Computed values

compound & symmetry & case & method & calculated max. energy gap near EF [eV] & calculated gap between the highest occupied and lowest unoccupied levels [eV] \\
\hline
Be2Ge2PAs3 & C2 & B substituting for Ge, 1 in 8 & r2SCAN & 0.863 & 0.000 \\